r²SCAN predicts that the La$_{\mathrm{Hf}}$–C$_{\mathrm{O}}$ pair in monoclinic HfO$_{2}$ (charge +3, at a 3-fold site of O, C1 symmetry, local vibrational mode: the 2nd highest of 3, mainly a stretch of O-C) (remark: its lab check passed, but had no case like this) has a harmonic vibrational frequency of 1187 cm⁻¹, a harmonic frequency with ¹³C substituted for ¹²C at the defect C atom of 1156 cm⁻¹ and an ω$_{harm}$ (¹⁶O→¹⁸O, one O at 1.32 Å from defect C) of 1168 cm⁻¹.